Calculated properties

DFT (PBEsol) predicts that LaZnGa3 (I-4m2) (remark: doubtful) has a c-axis Drude plasma frequency of 2.979 eV and a ρ0λ along c of 32.28 10⁻¹⁶ Ω m². r2SCAN meta-GGA gives SrNiCuSi (R3m) (remark: doubtful) a c-axis Drude plasma frequency of 1.405 eV and a ρ0λ along c of 110.2 10⁻¹⁶ Ω m². DFT (PBEsol) predicts that MgLaPd2 (R-3m) (remark: doubtful) has a c-axis Drude plasma frequency of 3.142 eV. DFT (PBEsol) gives Ba2Mg (I4/mmm) (on the lattice of Ba2Al) (remark: doubtful) a c-axis Drude plasma frequency of 2.558 eV. r2SCAN meta-GGA predicts that MgLa2InN (P4/mmm) (remark: doubtful) has a c-axis Drude plasma frequency of 2.213 eV. r2SCAN meta-GGA predicts that VMoN (P4/nmm) (using the TaMoN cell parameters) (remark: doubtful) has a c-axis Drude plasma frequency of 2.159 eV and a ρ0λ along c of 43.35 10⁻¹⁶ Ω m². r2SCAN meta-GGA predicts that SrAlPd2Ga (I-4m2) (remark: doubtful) has a c-axis Drude plasma frequency of 3.907 eV and a ρ0λ along c of 25.83 10⁻¹⁶ Ω m². DFT (PBEsol) predicts that HfIn (P4/nmm) (remark: doubtful) has a c-axis Drude plasma frequency of 3.700 eV and a ρ0λ along c of 22.82 10⁻¹⁶ Ω m². r2SCAN meta-GGA predicts that Y2HfO3 (I4/mmm) (using the Y2HfN3 cell parameters) (remark: doubtful: two programs disagree under PBEsol) has a c-axis Drude plasma frequency of 2.493 eV. r2SCAN meta-GGA gives Zr2PdN (R-3m) (using the Ti2PdN cell parameters) (remark: doubtful) a c-axis Drude plasma frequency of 2.868 eV and a ρ0λ along c of 29.65 10⁻¹⁶ Ω m². DFT (PBEsol) predicts that WMoPt2 (P4/mmm) has a c-axis Drude plasma frequency of 5.505 eV, a bulk resistivity × MFP, directional mean of 10.22 10⁻¹⁶ Ω m², a basal-plane resistivity scaling figure of merit (ρ0λ) of 10.63 10⁻¹⁶ Ω m², a ρ0λ along c of 9.484 10⁻¹⁶ Ω m², a relative energy E_rel (reference: Pmm2 structure) of 65.01 meV per atom and a νH of 0.279. r2SCAN meta-GGA gives BaRh2Cu (R-3m) (remark: doubtful) a c-axis Drude plasma frequency of 0.636 eV.